Simulation summary

MnFeCo2 (space group P4/mmm) by DFT-r2SCAN => CIELAB lightness L* 78, a* 1, colour coordinate b* -1, metric chroma C*ab 1
Au2ZrAl (space group Fm-3m) by DFT-r2SCAN => CIELAB lightness L* 79, a* 1, colour coordinate b* 4, metric chroma C*ab 4
CePt3B (space group P4mm) by DFT-r2SCAN => CIELAB lightness L* 80, a* 5, colour coordinate b* 1, metric chroma C*ab 5
CaAg8Zn2 (space group C2/m) by DFT-r2SCAN => CIELAB lightness L* 90, a* -1, colour coordinate b* 1, metric chroma C*ab 1
Y4Mg3Cd (space group P4/mmm) by DFT-r2SCAN => CIELAB lightness L* 77, a* 2, colour coordinate b* -1, metric chroma C*ab 2
YNiZn3 (space group P21/m) by DFT-r2SCAN => CIELAB lightness L* 83, a* 2, colour coordinate b* 5, metric chroma C*ab 5
NaPd2PtSi2 (space group Imm2) by DFT-r2SCAN => CIELAB lightness L* 75, a* 1, colour coordinate b* 5, metric chroma C*ab 5
Rb2AuCdO (space group P21/m) by r2SCAN+rVV10 => CIELAB lightness L* 61, a* 9, colour coordinate b* 7, metric chroma C*ab 11
CaZn11Si (space group C2/m) by DFT-r2SCAN => CIELAB lightness L* 89, a* -1, colour coordinate b* 0.00, metric chroma C*ab 1
Pd4CuIn (space group C2/m) by DFT-r2SCAN => CIELAB lightness L* 81, a* 0.00, colour coordinate b* 6, metric chroma C*ab 6
YbPdSb (space group F-43m) by DFT-r2SCAN => CIELAB lightness L* 63, a* -1, colour coordinate b* -8, metric chroma C*ab 8
YIn (space group Cmcm) by DFT-r2SCAN => CIELAB lightness L* 71, a* 0.00, colour coordinate b* 9, metric chroma C*ab 9
ScCuAu2 (space group Pmmn) by DFT-r2SCAN => CIELAB lightness L* 76, a* 8, colour coordinate b* 7, metric chroma C*ab 10
Ca2Ni3CuSn4 (space group P-4m2) by DFT-r2SCAN => CIELAB lightness L* 76, a* 3, colour coordinate b* 11, metric chroma C*ab 12
YMgRh4 (space group F-43m) by DFT-r2SCAN => CIELAB lightness L* 86, a* 2, colour coordinate b* 2, metric chroma C*ab 3
ScMg3Pd4 (space group P4/mmm) by DFT-r2SCAN => CIELAB lightness L* 79, a* 1, colour coordinate b* 5, metric chroma C*ab 5
D019 WIr3 by DFT-r2SCAN => CIELAB lightness L* 80, a* -2, colour coordinate b* -2, metric chroma C*ab 3
SrHfAs2 (space group R3m) by r2SCAN+rVV10 => CIELAB lightness L* 66, a* 8, colour coordinate b* 9, metric chroma C*ab 12
HfTiC (space group Pmmn) by DFT-r2SCAN => CIELAB lightness L* 73, a* -1, colour coordinate b* 3, metric chroma C*ab 3
Sc2NbC2 (space group C2/c) by DFT-r2SCAN => CIELAB lightness L* 67, a* 2, colour coordinate b* 2, metric chroma C*ab 3
TiNbAuZn (space group Pmmm) by DFT-r2SCAN => CIELAB lightness L* 76, a* 3, colour coordinate b* 2, metric chroma C*ab 4
lutetium tritelluride (LuTe3) (space group Cmcm) by r2SCAN+rVV10 => CIELAB lightness L* 76, a* 9, colour coordinate b* 28, metric chroma C*ab 30
Fe2NbGa (space group P4/mmm) by DFT-r2SCAN => CIELAB lightness L* 81, a* -1, colour coordinate b* 3, metric chroma C*ab 4
Pd2AgCd3 (space group P4/mmm) by DFT-r2SCAN => CIELAB lightness L* 83, a* 4, colour coordinate b* 18, metric chroma C*ab 19
Au4Ga2Sn (space group R-3m) by DFT-r2SCAN => CIELAB lightness L* 90, a* 2, colour coordinate b* -2, metric chroma C*ab 2
Ni8Ge2Sb (space group C2/m) by DFT-r2SCAN => CIELAB lightness L* 77, a* 0.00, colour coordinate b* 7, metric chroma C*ab 7
YSc4Al5 (space group P4/mmm) by DFT-r2SCAN => CIELAB lightness L* 82, a* -1, colour coordinate b* 4, metric chroma C*ab 4
Cu3Au2Zn3 (space group Pmmm) by DFT-r2SCAN => CIELAB lightness L* 83, a* 12, colour coordinate b* 6, metric chroma C*ab 13
LaNiRh2Ga4 (space group R-3m) by DFT-r2SCAN => CIELAB lightness L* 75, a* 1, colour coordinate b* 3, metric chroma C*ab 3
TiCo2Zn (space group P4/mmm) by DFT-r2SCAN => CIELAB lightness L* 79, a* 2, colour coordinate b* 3, metric chroma C*ab 4
La2Pt3AuGe4 (space group P-4m2) by DFT-r2SCAN => CIELAB lightness L* 74, a* 4, colour coordinate b* 2, metric chroma C*ab 4
Rh2Te (space group P-62m) by DFT-r2SCAN => CIELAB lightness L* 77, a* 1, colour coordinate b* -2, metric chroma C*ab 3